First-principles data

According to r2SCAN, the Sr-Zn compound SrZn₂ (space group Imma, No. 74) has a hyperbolic bandwidth of 0.00 eV and an absorptive part ε_2 of the interband dielectric function averaged from 800 to 2500 nm of 38. At the r2SCAN level, the Y-Ni-Al compound Y₂NiAl₇ (space group I4₁md, No. 109) shows a hyperbolic bandwidth of 0.00 eV and an absorptive part ε_2 of the interband dielectric function averaged from 800 to 2500 nm of 44. According to r2SCAN, L10 FeNi has a hyperbolic bandwidth of 0.00 eV and an absorptive part ε_2 of the interband dielectric function averaged from 800 to 2500 nm of 10. According to r2SCAN, the Sr-Mg-Ga compound SrMg₄Ga₂ (space group Cmmm, No. 65) has a hyperbolic bandwidth of 0.00 eV and an absorptive part ε_2 of the interband dielectric function averaged from 800 to 2500 nm of 31. At the r2SCAN level, the Ca-Pt-Ga compound Ca₃Pt₇Ga₂ (space group R3̄m, No. 166) shows a hyperbolic bandwidth of 0.00 eV and an absorptive part ε_2 of the interband dielectric function averaged from 800 to 2500 nm of 49. According to r2SCAN, the Ta-Mo compound Ta₃Mo (space group Pmma, No. 51) has a hyperbolic bandwidth of 0.00 eV and an absorptive part ε_2 of the interband dielectric function averaged from 800 to 2500 nm of 41. At the r2SCAN level, the Hf-Rh-Ir compound Hf₄RhIr₂ (space group R3̄m, No. 166) shows a hyperbolic bandwidth of 0.00 eV and an absorptive part ε_2 of the interband dielectric function averaged from 800 to 2500 nm of 23. At the r2SCAN level, the Mg-Ni-Au-Zn compound Mg₂Ni₂AuZn₅ (space group P4/mbm, No. 127) shows a hyperbolic bandwidth of 0.00 eV and an absorptive part ε_2 of the interband dielectric function averaged from 800 to 2500 nm of 48. At the r2SCAN level, the Ba-Mg-Pd compound BaMg₂Pd₃ (space group P6/mmm, No. 191) shows a hyperbolic bandwidth of 0.00 eV and an absorptive part ε_2 of the interband dielectric function averaged from 800 to 2500 nm of 25. According to r2SCAN, RuGa (space group C2/m) has a hyperbolic bandwidth of 0.00 eV and an absorptive part ε_2 of the interband dielectric function averaged from 800 to 2500 nm of 42. At the r2SCAN level, the Sc-Mg-Au-Cd compound Sc₂Mg₂AuCd₃ (space group P4̄m2, No. 115) shows a hyperbolic bandwidth of 0.00 eV and an absorptive part ε_2 of the interband dielectric function averaged from 800 to 2500 nm of 34. At the r2SCAN level, the Mg-Ni-Ag compound Mg₄NiAg (space group P4/mmm, No. 123) shows a hyperbolic bandwidth of 0.00 eV and an absorptive part ε_2 of the interband dielectric function averaged from 800 to 2500 nm of 21. At the r2SCAN level, BaCu2SnGe (space group P4/nmm) shows a hyperbolic bandwidth of 0.00 eV and an absorptive part ε_2 of the interband dielectric function averaged from 800 to 2500 nm of 21. At the r2SCAN level, LaYSc2 (space group Cmmm) shows a hyperbolic bandwidth of 0.00 eV and an absorptive part ε_2 of the interband dielectric function averaged from 800 to 2500 nm of 44. At the r2SCAN level, the Ca-Zn-Ga compound CaZn₆Ga₂ (space group P4/mmm, No. 123) shows a hyperbolic bandwidth of 0.00 eV and an absorptive part ε_2 of the interband dielectric function averaged from 800 to 2500 nm of 35. According to r2SCAN, the La-Y-Au compound LaYAu₂ (space group P4/mmm, No. 123) has a hyperbolic bandwidth of 0.00 eV and an absorptive part ε_2 of the interband dielectric function averaged from 800 to 2500 nm of 35. At the r2SCAN level, the Mg-Pd-Bi compound Mg₈Pd₂Bi (space group C2/m, No. 12) shows a hyperbolic bandwidth of 0.00 eV and an absorptive part ε_2 of the interband dielectric function averaged from 800 to 2500 nm of 45. According to r2SCAN, YIn2 (space group I41/amd) has a hyperbolic bandwidth of 0.00 eV and an absorptive part ε_2 of the interband dielectric function averaged from 800 to 2500 nm of 48. At the r2SCAN level, Pt2InSn2 (space group P63/mmc) shows a hyperbolic bandwidth of 0.00 eV and an absorptive part ε_2 of the interband dielectric function averaged from 800 to 2500 nm of 33. According to r2SCAN, the La-Cu-Ga-Sn compound La₂Cu₄GaSn₃ (space group P4̄m2, No. 115) has a hyperbolic bandwidth of 0.00 eV and an absorptive part ε_2 of the interband dielectric function averaged from 800 to 2500 nm of 23. At the r2SCAN level, the Ba-Pt-Au-Ga compound Ba₂PtAu₃Ga₄ (space group P4̄m2, No. 115) shows a hyperbolic bandwidth of 0.00 eV and an absorptive part ε_2 of the interband dielectric function averaged from 800 to 2500 nm of 43. At the r2SCAN level, YZnIn6 (space group P4/mmm) shows a hyperbolic bandwidth of 0.00 eV and an absorptive part ε_2 of the interband dielectric function averaged from 800 to 2500 nm of 75. At the r2SCAN level, Mg3Ni2Sn3 (space group Cmcm) shows a hyperbolic bandwidth of 0.00 eV and an absorptive part ε_2 of the interband dielectric function averaged from 800 to 2500 nm of 31. At the r2SCAN level, BiO₂ (bismuth oxide) (space group I4/m, No. 87) shows a hyperbolic bandwidth of 0.00 eV and an absorptive part ε_2 of the interband dielectric function averaged from 800 to 2500 nm of 3.2.